compound	symmetry	theory	resistivity times mean free path along worst axis [×10⁻¹⁶ Ω m²]
Ag2AuTe3	Immm	r2SCAN	15.3
Nb6NiAl2	P-62m	r2SCAN	30.8
CaPd2Zn	R-3m	r2SCAN	22.4
Y2PdSi3	P6/mmm	r2SCAN	23.1